Calculated properties

Task: estimate the PBEsol ΔSCF on r2SCAN+rVV10 geometries result for a Sb atom (in C2H5OSb; bonded to O, and to 2 O of the surface) of the adsorbed product of the step O-H* + O-Sb(OEt)2* → (O)2Sb(OEt)* + EtOH (earlier: Sb(OEt)3 binds at O-H and loses OEt as EtOH) on a-SiO2 (4.1 OH/nm²) (0.69 nm⁻² coverage) (remark: its lab check passed, but had no case like this; one small patch, and a learned potential made the glass; the surface is metastable, as it has a lower form; its calibration, in a metal, may not carry over; the product may have lower forms; less sure, as electrons probably drifted into a level that the hole pulls down).
Answer: Sb 3d5/2 BE (vs. E_vac of the adsorbate-free surface, one-point calibration to experiment) 536.30 eV

Q: What does r2SCAN ΔSCF on r2SCAN+rVV10 geometries give for a Sb atom (in Cl2Sb; bonded to 2 Cl, and to N of the surface) of the adsorbed product of the step N-H* + SbCl3 → N-SbCl2* + HCl on β-Si3N4 (0001) with surface densities of 6.0 nm⁻² for NH2 and 6.0 nm⁻² for NH (0.67 nm⁻² coverage) (remark: its lab check passed, but had no case like this; its calibration, in a metal, may not carry over; the product may have lower forms; less sure, as electrons probably drifted into a level that the hole pulls down)?
A: The Sb 3d5/2 BE (vs. E_vac of the adsorbate-free surface, one-point calibration to experiment) is 534.76 eV.